Q: What does optB86b-vdW give for Pd-site Pt (10-fold site) in ordered PdGe0.5Si0.5 [P4mm, no. 99] (substitution level 1/16)?
A: The density of states N(E) averaged over approximately E_F ± 0.4 eV is 0.273 states/eV per atom.

Task: estimate the LDA result for O-site S (site 2 of 2) in V3MoO6 [R3, no. 146] (substitution level 1/24) (remark: doubtful).
Answer: density of states N(E) averaged over approximately E_F ± 0.4 eV 0.645 states/eV per atom, spin polarisation of the electronic states near the Fermi level 45.86 %, net spin magnetisation per cell 12.14 μ_B and maximum atom-resolved spin moment 1.378 μ_B

Task: estimate the LDA (VWN) result for Ag6SnBi [P4/mmm].
Answer: density of states N(E) averaged over approximately E_F ± 0.4 eV 0.284 states/eV per atom

Q: What does r2SCAN give for La2YRh4Sb3 [P-4m2, no. 115]?
A: The density of states N(E) averaged over approximately E_F ± 0.4 eV is 0.690 states/eV per atom.

Task: estimate the PBEsol result for Y2AgGe2 [P4/mbm, no. 127].
Answer: density of states N(E) averaged over approximately E_F ± 0.4 eV 0.455 states/eV per atom

Q: What does PBEsol give for Cu-site Ni (site 2 of 4) in ζ-Cu10Sn3 [P6_3/m, no. 176] (substitution level 1/20) (remark: doubtful)?
A: The density of states N(E) averaged over approximately E_F ± 0.4 eV is 0.266 states/eV per atom.

Task: estimate the PBEsol result for a neutral vacancy on the Mo sublattice in VMo2NbO8 [Cmmm, no. 65] (24-site supercell) (remark: not the ground state).
Answer: density of states N(E) averaged over approximately E_F ± 0.4 eV 0.410 states/eV per atom, spin polarisation of the electronic states near the Fermi level 11.20 %, net spin magnetisation per cell 2.392 μ_B and maximum atom-resolved spin moment 1.118 μ_B

Q: What does r²SCAN+SOC give for Sn-site Pd in NiAs-type SnCu (25% Pd doping)?
A: The density of states N(E) averaged over approximately E_F ± 0.4 eV is 0.426 states/eV per atom.

Q: What does HSEsol give for CoPdAu2In [P3m1, no. 156]?
A: The density of states N(E) averaged over approximately E_F ± 0.4 eV is 0.374 states/eV per atom and the maximum atom-resolved spin moment is 2.174 μ_B.

Task: estimate the r²SCAN+rVV10 result for a neutral In-on-Y antisite defect (next to 6 In, 3 Pd and 5 Rh) in Y2Rh3PdIn2 [P3m1, no. 156] (32-site supercell).
Answer: density of states N(E) averaged over approximately E_F ± 0.4 eV 0.558 states/eV per atom

Q: What does LDA give for Sr2Pt3GaSi4 [P-4m2]?
A: The density of states N(E) averaged over approximately E_F ± 0.4 eV is 0.378 states/eV per atom.

Q: What does AM05 give for CaPdAs2 [P2_1/m, no. 11]?
A: The density of states N(E) averaged over approximately E_F ± 0.4 eV is 0.349 states/eV per atom.

Q: What does HSE06 give for Bi-site Sb in Ti6NbBi [Amm2, no. 38] (substitution level 1/4)?
A: The density of states N(E) averaged over approximately E_F ± 0.4 eV is 0.745 states/eV per atom.

Task: estimate the BEEF-vdW result for As substituting for S (site 1 of 3) in TiPt4S3Se7 [P3m1] (1 in 9).
Answer: density of states N(E) averaged over approximately E_F ± 0.4 eV 0.255 states/eV per atom

Q: What does r²SCAN+SOC give for Cu-site Sb in Ba2CuZnO4 [P4/mmm, no. 123] (substitution level 1/4)?
A: The density of states N(E) averaged over approximately E_F ± 0.4 eV is 0.267 states/eV per atom.

Task: estimate the r2SCAN result for Mn14FeCo [P4/mmm, no. 123] (remark: doubtful).
Answer: density of states N(E) averaged over approximately E_F ± 0.4 eV 0.601 states/eV per atom, spin polarisation of the electronic states near the Fermi level -61.12 % and maximum atom-resolved spin moment 4.041 μ_B